At the r2SCAN meta-GGA level, Li3OCl in Pm-3m (+2.25% biaxial strain in the (111) plane) shows a calculated minimum vertical band gap of 5.469 eV. At the DFT (PBEsol) level, cubic BaTiO3 in Pm-3m (+1% uniaxial strain along [110]) shows a strain-induced change in total energy of 1.029 meV/atom and a σ (uniaxial, tension positive) of 2.874 GPa.